DFT results

r²SCAN predicts that Cu2Ga2InAlO8 (space group No. 6) (remark: doubtful: it includes the strain energy of another functional's geometry) has a formation energy referenced to the R3m phases of InGaCuO4 and AlGaCuO4 of -5.080 meV atom⁻¹.